According to r²SCAN+rVV10, hydroxylated monoclinic HfO2(-111), with 2.3 terminal OH and 2.3 bridging OH per nm², after replacing 4.6 OH per nm² by F (1.31 nm² cell) (remark: from a provisional projection) has a ⟨ICOHP⟩ of F–Hf bonds, added F bound to 2 Hf of -3.94 eV and a mean ICOBI per F–Hf bond, added F with 2 Hf neighbors of 0.41.